* Ca5GaZn4(101) slab in #123, 3.5 Å thick layer: HSE06 (remark: doubtful: it includes the strain energy of another functional's geometry) γ_surf 0.8 J/m2
* Fe4NiPt4(100) slab in #139, 4.0 Å thick layer: PBEsol+DMFT largest long-lived d-shell local moment in the paramagnetic state 2.779 μ_B, largest instantaneous d-shell magnetic moment 2.944 μ_B
* Ti3Pd5 in P4/mmm, Ir substituting for Ti (next to 9 Pd and 5 Ti), 1 in 12: GGA-PBEsol average DOS within approximately ±0.4 eV of the Fermi level 0.684 states/eV per atom
* N2OZr2(100) slab in #139, 10.0 Å thick layer: r²SCAN+rVV10 γ_surf 1.3 J/m2
* InNb12Sb3 in #47, neutral point defect C(i), 32-atom cell, chemical potentials of the pure elements: MS0 (remark: doubtful: it includes the strain energy of another functional's geometry) E_form 1.8 eV
* ordered In0.75Ga0.25P in #121, neutral point defect Ga(In) (site 1 of 2), 32-atom cell, chemical potentials of the pure elements: r²SCAN+SOC (remark: doubtful: it includes the strain energy of another functional's geometry) E_form 0.0 eV
* Bi2Hf3P2Ti in #156: PBEsol+DMFT largest long-lived d-shell local moment in the paramagnetic state 0.062 μ_B, largest instantaneous d-shell magnetic moment 1.654 μ_B
* CaO4Sc2 in #141, point defect P(O), on 1 of 16 sublattice sites: LDA net magnetic moment of the simulation cell (spin only) 1 μ_B, largest atomic spin magnetic moment 0.417 μ_B
* Cl5O2U2 in #65: rMS-RPBEl largest atomic spin magnetic moment 1.588 μ_B
* Fe6Ge2Si in #157, neutral point defect V(Fe) (13-fold site), simulation box of 27 atoms: r²SCAN (remark: doubtful: the result may have an error that comes from the set-up or the analysis) mean outward displacement of first-shell atoms from the defect site -0.024 angstrom
* A15 AlNb3, point defect Ta(Nb), on 1 of 24 sublattice sites: BEEF-vdW (remark: doubtful: it includes the strain energy of another functional's geometry) substitution energy E_sub 0.1 eV
* Al4Au3MgSr2 in #115, neutral point defect Mg(Au) (4-fold site), simulation box of 30 atoms: r²SCAN+D3(BJ)-ATM average DOS within approximately ±0.4 eV of the Fermi level 0.456 states/eV per atom
* AuTa2 in #69: rev-vdW-DF2 average DOS within approximately ±0.2 eV of the Fermi level 0.627 states/eV per atom, average band velocity magnitude at EF 4.974 10⁵ m/s
* Co2Mo2W(110) slab in #107, 4.4 Å thick layer: HSE12 net spin moment 0.5 μB/atom
* InPtSr(10-10) slab in #189, 13.1 Å thick layer: GGA-PBEsol workfunction 2.6 eV
* Al8LaSc3 in #8, neutral point defect V(Sc) (next to 12 Al and 4 Sc), simulation box of 36 atoms: r²SCAN+SOC average DOS within approximately ±0.4 eV of the Fermi level 0.526 states/eV per atom